Simulation summary

evGW@r²SCAN predicts that indium gallium aluminum antimonide (InGaAl₂Sb₄) in Amm2 has a calculated widest gap near the Fermi level of 1.186 eV and a calculated gap between filled and empty levels of 1.186 eV.